First-principles data

Formula  Symmetry  Case  Theory  Remark  Work function [eV]
K2CuO2  #139  (100) slab, 7.7 Å thick film  DFT (PBEsol)  -  2.93
Ta2NbW5  #139  (100) slab, 11.3 Å thick film  r2SCAN+SOC  -  4.80
Zr3Ta2C5  #12  (100) slab, 4.7 Å thick film  HSE06 hybrid DFT  -  4.80
WPd4  #87  (001) slab, 7.6 Å thick film  DFT (PBEsol)  -  5.00
YNi2Ga  -  (11-20)-oriented film, approximately 12 Å thick, indexed in the ordered unit cell, with Al on the outermost Ga sites  HSE06 hybrid DFT  -  4.09
TaIr2  #65  (010) slab, 12.0 Å thick film  SCAN+rVV10  -  5.30
ordered Hf0.5Ti0.5Ni  #11  (010) slab, 4.0 Å thick film  HSE06 hybrid DFT  -  4.18
HfTi2Te6  -  sheet  HSEsol  -  4.86
HfTi4MoN6  #12  (100) slab, 13.6 Å thick film  r2SCAN+D3(BJ)-ATM  -  3.41
HfIn2  -  (010)-oriented film, ca. 14 Å thick, outermost indium exchanged for tin  HISS  -  3.86
CaGaAl2  #62  (001) slab, 11.3 Å thick film  r2SCAN+rVV10  -  3.80
V2Ru2Ga  #63  (010) slab, 10.6 Å thick film  MS-PBEl  -  4.96
RuTlOCl4  #12  two-dimensional (2D) nanosheet, N = 2 layers  DFT-LDA  doubtful  6.79
InAu2SnBi  #12  (010) slab, 6.7 Å thick film  DFT (PBEsol)  -  4.32
TiGa2  #141  (001) slab, 18.1 Å thick film  HSEsol  -  4.12
MgHf2Ni4Al  #164  (10-10) slab, 10.7 Å thick film  HSEsol  -  3.80
Ta4WC5  -  (100)-oriented film, ~14 Å thick ({211} of the parent cubic lattice), outermost Ta replaced by Nb  HSE06 hybrid DFT  -  3.89
Zr2VSe6  -  two-dimensional (2D) nanosheet  r2SCAN meta-GGA  -  5.87
FeIrB  -  (100)-oriented film, approximately 8 Å thick, indexed in the ordered unit cell, with Mn on the outermost Fe sites  HSE06 hybrid DFT  -  4.64
ScAuZnIn  #216  (110) slab, 9.4 Å thick film  optB88-vdW  -  4.44
SrZn2AlSi  #107  (100) slab, 6.4 Å thick film  DFT (PBEsol)  -  3.73
Mg3Ge2  #96  (101) slab, 9.9 Å thick film  r2SCAN+SOC  -  3.90
Sc5IrIn4  #123  (110) slab, 4.5 Å thick film  r2SCAN meta-GGA  -  3.80
Pd6Sn2Si  P-62m  (10-10) surface, 18.0 Å film  HSE06 hybrid DFT  -  4.56